With LDA, we obtain for BaPtAu4 (space group No. 65) (P = 4 GPa) a frequency of the lowest Γ-point optical mode (negative values denote imaginary frequencies) of 55.46 1/cm.
Calculations on Zn4SSe2Te (space group No. 115) with r²SCAN yield a frequency of the lowest Γ-point optical mode (negative values denote imaginary frequencies) of 53.83 1/cm, an average ε∞ of 6.591 and a directionally averaged long-wavelength refractive index of 2.567.